Calculated properties

We ran r2SCAN on monoclinic Pt2 Sb3 Sn1 (space group Pm) and found that its worst-axis ρ0λ is 63.7 ×10⁻¹⁶ Ω m². When Mn4Rh2As3 (space group Amm2) is calculated with r2SCAN, the worst-axis ρ0λ is 58.9 ×10⁻¹⁶ Ω m² and the spin polarization of the current is 12 %. We ran r2SCAN on orthorhombic Ga3 La1 Pd1 (space group Cmcm) and found that its worst-axis ρ0λ is 19.5 ×10⁻¹⁶ Ω m². When rhombohedral Al2 Ga1 Mg1 Pd4 (space group R3̄m) is calculated with r2SCAN, the worst-axis ρ0λ is 13.0 ×10⁻¹⁶ Ω m². We ran r2SCAN on orthorhombic Ge3 La2 Zn2 (space group Cmcm) and found that its worst-axis ρ0λ is 30.2 ×10⁻¹⁶ Ω m². When rhombohedral Ba2 Pd3 Sn1 (space group R3̄m) is calculated with r2SCAN, the worst-axis ρ0λ is 21.2 ×10⁻¹⁶ Ω m². We ran r2SCAN on Mg4RhIrSn2 (space group P-6m2) and found that its worst-axis ρ0λ is 38.7 ×10⁻¹⁶ Ω m². We ran r2SCAN on tetragonal Hf4 Mn1 Ru3 (space group P4/mmm) and found that its worst-axis ρ0λ is 21.3 ×10⁻¹⁶ Ω m² and its spin polarization of the current is -1 %. We ran r2SCAN on hexagonal Ni3 Si2 Zn1 (space group P6/mmm) and found that its worst-axis ρ0λ is 20.8 ×10⁻¹⁶ Ω m². We ran r2SCAN on orthorhombic Ga4 Pd5 Sr2 (space group Fmmm) and found that its worst-axis ρ0λ is 30.7 ×10⁻¹⁶ Ω m². We ran r2SCAN on trigonal As3 Sc1 Y2 (space group P3̄m1) and found that its worst-axis ρ0λ is 76.5 ×10⁻¹⁶ Ω m². When orthorhombic Mo1 Pt2 (space group Cmcm) is calculated with r2SCAN, the worst-axis ρ0λ is 23.6 ×10⁻¹⁶ Ω m².